First-principles data

c-ZrO2 by DFT-PBEsol -> incompressibility 254 GPa; vs experimental value: ZrO2 (cubic, Fm-3m): bulk modulus = 239 GPa (film, nanostructure, nanocrystalline, 5-10 nm grains, stabilizer-free, derived from indentation, nanoindentation)